{"formula": "amorphous In-Ga-O with In:Ga = 1:2", "case": "In atom (bonded to 5 O; to 6 O without the defect; 2.28 Å from the defect) at an O vacancy (charge +2; the missing O was bonded to 3 In and 1 Ga; nearest metals In at 2.3 Å, In at 2.3 Å, Ga at 2.5 Å, In at 2.9 Å and Ga at 3.6 Å)", "xc": "r2SCAN", "remark": "not checked against measurements; a learned potential made the glass; includes a lasting rearrangement of the glass; without the cell's charged background, about 0.2 eV higher per unit of positive charge; with the core hole its sign may differ", "initial-state In 1s core-level binding energy shift relative to the In average in the defect-free film [eV]": 0.14, "initial-state In 1s core-level binding energy shift relative to the same atom in the defect-free structure [eV]": 0.14}
{"formula": "gaseous TiCl3(NH2)", "case": "name: amidotrichlorotitanium", "xc": "binary-encounter-Bethe (BEB) theory on G0W0 levels//ωB97X-D3(BJ)", "remark": "not checked against measurements", "Maxwellian EII rate coefficient at kT_e = 2 eV [m³/s]": 3e-16, "Maxwellian EII rate coefficient at kT_e = 3 eV [m³/s]": 2.9e-15, "Maxwellian EII rate coefficient at kT_e = 5 eV [m³/s]": 2.1e-14, "Maxwellian EII rate coefficient at kT_e = 10 eV [m³/s]": 1.1e-13}
{"formula": "diamond cubic Si", "sg": "Fd-3m", "case": "Au on Si's site next to Se on Si's site, net spin 2 μB at charge +1 and 1 μB at charge 0", "xc": "HSE06", "remark": "the spin is unsure", "(+/0) defect level above the top of the valence band [eV]": 0.51, "donor ionization energy (+/0) [eV]": 0.63}
{"formula": "(100) surface of β-ZrF4", "case": "ligand transfer F* + SOCl2 → Cl* + SOFCl, which hands Cl to a top Zr atom (originally bonded to 6 F), 1.54 nm^2 surface supercell", "xc": "HSE06-D3(BJ)//r²SCAN+rVV10", "remark": "not checked against measurements", "binding energy of the reactant on the surface before reaction (negative if bound) [eV]": -1.03, "energy of the separated products relative to the separated reactants [eV]": 0.16, "ΔE_rxn (separated reactants → adsorbed products, before desorption) [eV]": -0.13, "desorption energy of the gaseous reaction product [eV]": 0.29}
{"formula": "HfO2 + 6.25 at.% Ba (cation basis), orthorhombic Pbca, antipolar, with 3.12% of O sites empty to balance the dopant charge", "case": "film constrained in plane to the (001) net of the polar phase, biaxially strained by 0%, own lowest-energy orientation, alloy modeled by one Hf30Ba2O62 SQS", "xc": "r2SCAN", "remark": "not checked against measurements", "relative energy with respect to the ferroelectric Pca2_1 film [meV per formula unit]": -23.7}
{"formula": "hafnon (HfO4Si)", "case": "F-La pair (F_{O}–La_{Hf}), ground-state structure at each charge state q", "xc": "HSE06", "remark": "not checked against measurements", "relaxation volume in charge state 0 [Å³]": 17.4, "slope of the defect formation energy versus biaxial strain in the (001) plane (tensile positive) for charge state 0 [meV/%]": -317, "minimum ∂E_form/∂ε over orientations, uniaxial tension along [100] with lateral relaxation, charge state 0 [meV/%]": -164, "highest slope of formation energy vs. tensile strain among defect orientations, uniaxial stress along [100], charge 0 [meV/%]": -137}
{"formula": "Ru", "sg": "P6_3/mmc", "case": "ordered alloy formed by replacing 1 out of every 16 Ru atoms with Nb, cell formula Ru15Nb, SG P-6m2, charge 0, tensile axis [0001], other σij = 0", "xc": "PBEsol", "true stress σ at a tensile strain of 12.5% [GPa]": 41.0, "true stress σ at a tensile strain of 15% [GPa]": 39.6}
{"formula": "the reaction Si3H8* → SiH3SiH2SiH2* + H* on Ru/Si-terminated CsCl-type RuSi(110) precovered with 12.3 O per nm²", "case": "0.97 nm² cell", "xc": "harmonic transition-state theory on rev-vdW-DF2", "remark": "this method missed its lab check on clean surfaces' barriers; the surface itself rearranges; the layer rearranges into a lower form than its reference; an adsorbed state may be short-lived; it may split as it lands; the layer has a lower arrangement that the search missed; counts from the reactant's rearranged layer; the search may have missed a lower arrangement of the layer; may include a further rebuilding of the surface", "log10 k_fwd (s⁻¹) at 200 °C": 4.2, "log10 k_fwd (s⁻¹) at 300 °C": 5.4, "log10 k_fwd (s⁻¹) at 400 °C": 6.3}
{"formula": "Zn2SnO4 (P4122) with Ti on 12.5% of the Zn sites (3.1×10²¹ cm⁻³)", "case": "periodic array of neutral dopants, site beside 6 O, at the undoped r2SCAN lattice, no spin-orbit coupling", "xc": "r2SCAN", "remark": "not checked against measurements", "Fermi level relative to the conduction band minimum of the undoped host at the same electron concentration with a jellium background [eV]": 1.935}
{"formula": "amorphous In-Ga-O with In:Ga = 2:1", "case": "O atom (bonded to 4 In; 3.41 Å from the defect) at an O vacancy (charge +2; the missing O was bonded to 2 In and 1 Ga; nearest metals In at 2.0 Å, In at 2.1 Å, Ga at 2.4 Å, In at 2.9 Å and Ga at 3.4 Å)", "xc": "r2SCAN", "remark": "not checked against measurements; a learned potential made the glass; includes a lasting rearrangement of the glass; without the cell's charged background, about 0.2 eV higher per unit of positive charge; with the core hole its sign may differ", "initial-state O 1s core-level binding energy shift relative to the O average in the defect-free film [eV]": -0.27, "initial-state O 1s core-level binding energy shift relative to the same atom in the defect-free structure [eV]": 0.02}
{"formula": "Mo diffusion along the symmetrical [1-10] tilt boundary (Σ = 3, (111) boundary plane) in face-centred cubic Rh", "xc": "PBEsol", "remark": "the same calculation in r2SCAN missed its lab check", "segregation energy referenced to the solute's lowest-energy site in bulk Rh (negative values favor segregation) [eV]": -0.06}
{"formula": "an O vacancy with added 2 F near the interface of orthorhombic Hf0.5Zr0.5O2(100) on amorphous Al2O3", "case": "0.0 Å into the amorphous Al2O3 from interface 1", "xc": "HSE06", "remark": "one site in one model; not checked against measurements", "binding energy against dissociation into 2 free F atoms (positive = bound), with charge 0 conserved [eV]": 11.54, "binding energy against dissociation into 2 free F atoms (positive = bound), with charge -1 conserved [eV]": 11.39, "binding energy against dissociation into 2 free F atoms (positive = bound), with charge -2 conserved [eV]": 11.81, "binding energy (positive if bound) relative to 2 free F atoms (Fermi level at the CBM of orthorhombic Hf0.5Zr0.5O2) [eV]": 11.65}